Computed values

1. [1-10]-axis Σ11 (113) symmetric tilt CSL boundary with chlorine solute atoms in body-centred cubic tungsten, number of solute atoms per unit GB area = 1.0 nm⁻²: PBEsol (remark: the same calculation in r2SCAN missed its lab check) min. E_seg, E(most stable segregation site) − E(most stable site in bulk W) -2.87 eV